crystal  symmetry  method  remark  mixing energy relative to SrTaNO$_2$ and BaTaNO$_2$ in the P4mm structure [meV/atom]
BaSrTa$_2$N$_2$O$_4$  No. 107  AM05  doubtful: it includes the strain energy of another functional's geometry  3.885